DFT results

* abstraction Al(C₂H₅)₃(g) + NH₂(g) → Al(CH₃CH)(C₂H₅)₂(g) + NH₃(g): transition-state theory with Eckart tunneling on ωB97M-V//ωB97X-D3(BJ) (remark: in ωB97M-V at 300 °C it's limited by collisions, so only an upper bound; overstated, as the saddle lies below the reactants) log10 of the rate constant in cm³ molecule⁻¹ s⁻¹ (100 °C, high-pressure limit) -9.2, log10 of the rate constant in cm³ molecule⁻¹ s⁻¹ (200 °C, high-pressure limit) -9.2, log10 of the rate constant in cm³ molecule⁻¹ s⁻¹ (300 °C, high-pressure limit) -9.2, log10 of the rate constant in cm³ molecule⁻¹ s⁻¹ (400 °C, high-pressure limit) -9.3